At the r2SCAN+rVV10 with HSE06 band edges level, the Fm-3m CaF2(111)/Cmc21 Si2N2O(010) heterojunction shows a valence offset (film less substrate) of -3.87 eV and a conduction offset (film less substrate) of -1.03 eV.

At the r2SCAN+rVV10 level, Pm-3m YB6(111) grown on R-3m Al4C3(0001) (remark: this method failed a lab check: work of separation) shows a work of separation of 1.28 J/m².